Calculated properties

crystal & symmetry & functional & result \\
\hline
Sr$_5$Pt$_3$ & P4/ncc & DFT (r2SCAN) & enthalpy of formation -0.77 eV/atom \\
K2Be2AmF8 & R-3m & DFT (r2SCAN) & effective mass of electrons in the (001) plane 0.49 m₀; electron effective mass along [001] 0.81 m₀ \\